DFT results

r2SCAN on PBEsol geometries gives Si randomly substituted for Ni in Ni3Si [Pm-3m, #221] (5.8 defects per 100 lattice sites, i.e. 8% of the Ni sublattice) a rough share of the projected density of states at the Fermi level (on Si) of 6 % and a rough share of the projected density of states at the Fermi level (on Ni) of 94 %.

r2SCAN on PBEsol geometries predicts that antisite disorder in Ni2Si [Pnma] (long-range order parameter 0.74, where 1 is ordered and 0 random) (remark: a cell changed shape, which a film might not allow) has a rough share of the projected density of states at the Fermi level (on Si) of 6 % and a rough share of the projected density of states at the Fermi level (on Ni) of 94 %.

r2SCAN on PBEsol geometries predicts that Ti randomly substituted for Al in AlTi [P4/mmm, #123] (11.8 defects per 100 lattice sites, i.e. 24% of the Al sublattice) has a rough share of the projected density of states at the Fermi level (on Ti) of 99 % and a rough share of the projected density of states at the Fermi level (on Al) of 1 %.

r2SCAN on PBEsol geometries gives randomly located aluminum vacancy defects (V_Al) in AlRu [Pm-3m, #221] (2.8 defects per 100 lattice sites, i.e. 6% of the Al sublattice) (remark: run without spin, though such a defect may be magnetic) a rough share of the projected density of states at the Fermi level (on Ru) of 100 % and a rough share of the projected density of states at the Fermi level (on Al) of 0.0 %.

r2SCAN on PBEsol geometries gives N atoms dispersed at random in the lattice interstices of NiSi [Pnma, #62] (defect-to-lattice-site ratio 3.1:100) (remark: a cell changed shape, which a film might not allow) a rough share of the projected density of states at the Fermi level (on Ni) of 81 %, a rough share of the projected density of states at the Fermi level (on Si) of 17 % and a rough share of the projected density of states at the Fermi level (on N) of 2 %.

r2SCAN on PBEsol geometries gives Si randomly substituted for Hf in HfN [Fm-3m, #225] (12.0 defects per 100 lattice sites, i.e. 24% of the Hf sublattice) (remark: the lattice partly rebuilt itself on relaxing; not fully relaxed) a rough share of the projected density of states at the Fermi level (on Hf) of 78 %, a rough share of the projected density of states at the Fermi level (on N) of 17 % and a rough share of the projected density of states at the Fermi level (on Si) of 5 %.

r2SCAN on PBEsol geometries gives Si randomly substituted for W in WSi2 [I4/mmm, #139] (3.2 defects per 100 lattice sites, i.e. 10% of the W sublattice) a rough share of the projected density of states at the Fermi level (on W) of 66 % and a rough share of the projected density of states at the Fermi level (on Si) of 34 %.

r2SCAN on PBEsol geometries gives non-crystalline Cu65N35 (quenched from the melt) (remark: some light atoms bonded to each other; partly a metal with trapped N2 molecules; its elements have begun to separate, so it may depend on the cell's size; not fully relaxed; a learned potential made the glass) a rough share of the projected density of states at the Fermi level (on Cu) of 82 % and a rough share of the projected density of states at the Fermi level (on N) of 18 %.

r2SCAN on PBEsol geometries gives C randomly substituted for N in TaN [P-6m2, #187] (11.8 defects per 100 lattice sites, i.e. 24% of the N sublattice) a rough share of the projected density of states at the Fermi level (on Ta) of 94 %, a rough share of the projected density of states at the Fermi level (on N) of 4 % and a rough share of the projected density of states at the Fermi level (on C) of 2 %.

r2SCAN on PBEsol geometries predicts that non-crystalline Mo80Al20 (quenched from the melt) (remark: one sample is partly crystalline; not fully relaxed; a learned potential made the glass) has a rough share of the projected density of states at the Fermi level (on Mo) of 99 % and a rough share of the projected density of states at the Fermi level (on Al) of 1 %.

r2SCAN on PBEsol geometries gives randomly placed Si atoms on Sc sites in ScSi [Cmcm] (6.2 per 100 lattice sites, or 12% of the Sc sites) (remark: many defects may have changed form on relaxing) a rough share of the projected density of states at the Fermi level (on Sc) of 82 % and a rough share of the projected density of states at the Fermi level (on Si) of 18 %.

r2SCAN on PBEsol geometries predicts that Al randomly substituted for Ti in TiAl3 [I4/mmm, #139] (D0_22 phase, defects on 48% of Ti sites, or 12.0 per 100 total sites) (remark: a cell changed shape, which a film might not allow) has a rough share of the projected density of states at the Fermi level (on Ti) of 66 % and a rough share of the projected density of states at the Fermi level (on Al) of 34 %.

r2SCAN on PBEsol geometries gives B randomly substituted for Si in NiSi2 [Fm-3m, #225] (12.1 defects per 100 lattice sites, i.e. 18% of the Si sublattice) a rough share of the projected density of states at the Fermi level (on Ni) of 66 %, a rough share of the projected density of states at the Fermi level (on Si) of 26 % and a rough share of the projected density of states at the Fermi level (on B) of 8 %.

r2SCAN on PBEsol geometries predicts that chemical (antisite) disorder in ZrSi [Cmcm, #63] (long-range order parameter S = 0.75, with 1 fully ordered and 0 fully disordered) (remark: the lattice partly rebuilt itself on relaxing; a cell changed shape, which a film might not allow) has a rough share of the projected density of states at the Fermi level (on Zr) of 88 % and a rough share of the projected density of states at the Fermi level (on Si) of 12 %.

r2SCAN on PBEsol geometries predicts that randomly located silicon vacancy defects (V_Si) in TiSi [Pnma, #62] (3.1 defects per 100 lattice sites, i.e. 6% of the Si sublattice) has a rough share of the projected density of states at the Fermi level (on Ti) of 97 % and a rough share of the projected density of states at the Fermi level (on Si) of 3 %.

r2SCAN on PBEsol geometries predicts that Si randomly substituted for Mo in Mo5Si3 [I4/mcm, #140] (6.2 defects per 100 lattice sites, i.e. 10% of the Mo sublattice) has a rough share of the projected density of states at the Fermi level (on Si) of 3 % and a rough share of the projected density of states at the Fermi level (on Mo) of 97 %.